Computed values

amorphous InGaZnO4 with a low mass density of 4.75 g cm⁻³, O atom (bonded to 2 In and 2 Zn; 2.84 Å from the defect) at an O vacancy holding one H (charge +1; as H on metal; the missing O was bonded to 1 In and 3 Zn; nearest metals Zn at 1.9 Å, In at 1.9 Å, Zn at 2.0 Å, Zn at 3.1 Å and Zn at 3.2 Å) | HSE06 on r2SCAN geometries (remark: such values missed their lab check; a learned potential made the glass) | ¹⁷O C_Q: -2.57 MHz
amorphous In-Ga-Zn-O (In:Ga:Zn = 3:1:2), O atom (bonded to 1 In and 2 Ga; 2.78 Å from the defect) at an O vacancy holding one H (charge -1; as H on metal; the missing O was bonded to 2 In and 1 Ga; nearest metals Ga at 1.8 Å, In at 2.2 Å, In at 2.4 Å, Ga at 3.4 Å and Zn at 3.5 Å) | r2SCAN (remark: such values missed their lab check; a learned potential made the glass; it may ionize in a larger cell; metals trap two of the electrons, and in HSE06 such forms are almost never as stable as charge +1) | ¹⁷O C_Q: 4.42 MHz | asymmetry parameter η of the electric field gradient tensor: 0.25
amorphous oxide of In and Ga in the atomic ratio 3:1, O atom (bonded to 4 In; 3.77 Å from the defect) at interstitial H (charge +1; as a hydroxyl; nearest metals In at 2.4 Å, Ga at 2.7 Å, In at 2.7 Å, In at 2.8 Å and In at 2.9 Å) | HSE06 on r2SCAN geometries (remark: such values missed their lab check; a learned potential made the glass) | ¹⁷O C_Q: 1.65 MHz
amorphous In-Zn oxide (In:Zn = 5:1), O atom (bonded to 3 In; 2.97 Å from the defect) at interstitial H (charge -1; as H on metal; nearest metals In at 1.9 Å, In at 2.0 Å, In at 2.7 Å, In at 2.9 Å and In at 3.4 Å) | LAK on r2SCAN geometries (remark: such values missed their lab check; a learned potential made the glass; usually not the lowest form at this charge; includes a lasting rearrangement of the glass) | ¹⁷O C_Q: 4.23 MHz